DFT results

Y2PbZrO6 [R32] by MACE-MPA-0 (machine-learned potential) → ΔHf -2.89 eV/atom
monoclinic F₆LaLu [P2/m], uniaxial ε_[010] = +2.4%, ε⊥ = 0 by HSE06@PBE (remark: doubtful: the result may have an error that comes from the set-up or the analysis) → computed min. direct gap 10.97 eV
hexagonal cadmium(II) selenide by PBEsol → unit cell dimension a 4.308 Å, cell parameter along the c axis 7.031 Å, theoretical density 5.625 g/cm3, mean nearest-neighbour distance 2.636 Å, shortest Cd nearest-neighbor distance 2.636 Å; vs experiment: a = 4.3, c = 7.002 Å (wurtzite), density = 5.74 g/cm³ (300 K)
trigonal CN₃V₄ [P3m1], uniaxial strain ε = -2.25% along [112̄0] by r²SCAN → unit cell dimension a 3.041 Å, cell parameter along the c axis 10.88 Å, theoretical density 4.988 g/cm3, mean nearest-neighbour distance 1.884 Å, shortest N–neighbor distance in the first coordination shell 1.862 Å, first-shell N bond distance (max.) 1.944 Å
tetragonal CO₄Pb [I4₁md] by PBE → ΔHf -0.89 eV/atom
Ni2MnGa [Fm-3m], -0.75% uniaxial strain along [111] by SevenNet-0 (machine-learned potential) → energy relative to the unstrained structure 0.390 meV per atom, stress along the uniaxial loading direction (positive for tension) -1.391 GPa
hexagonal SiSn [P6₃mc] by HSE06 → computed min. direct gap 0.690 eV
monoclinic cadmium hafnate [C2/m] by HSE06@PBE → computed min. direct gap 4.166 eV
Hf2Si2SeS [P4mm], +1% uniaxial strain along [001] by PBE (remark: without LO-TO splitting) → maximum zone-center phonon frequency (no LO-TO splitting) 350 1/cm
cubic lead titanium oxide [Pm3̄m] by PBEsol → orientationally averaged effective hole mass (harmonic average) 0.414 mₑ, Voigt–Reuss–Hill shear modulus 98.88 GPa, VRH Young's modulus 252.8 GPa, second-order elastic constant C11 318.2 GPa, second-order elastic constant C12 125.9 GPa; vs experiment: C11 = 234 GPa (cubic paraelectric, 783 K); PbTiO3 (P4mm): Young's modulus = 81 GPa (298 K)
CdZnO2 [P3m1] by SevenNet-0 (machine-learned potential) → ΔHf -1.21 eV/atom
Zn2Sc3AlO8 [R-3m], +2% biaxial strain in the (0001) plane, other dimensions held by LDA → computed min. direct gap 2.895 eV
rhombohedral AlGaInO₆Sc [R3], uniaxial strain ε = -0.5% along [0001] by LDA (remark: doubtful) → orientationally averaged effective hole mass (harmonic average) 1.935 mₑ
NbTe₄W, 2D slab, biaxial in-plane strain ε = +3% by PBE → E_vac − EF 4.97 eV
hexagonal N₄NbTaZr₂ [P6̄m2] by PBE (remark: without LO-TO splitting) → maximum zone-center phonon frequency (no LO-TO splitting) 637 1/cm
orthorhombic C₂N₂NbW₃ [Pmm2] by r²SCAN (remark: doubtful: it includes the strain energy of another functional's geometry) → ΔHf -0.54 eV/atom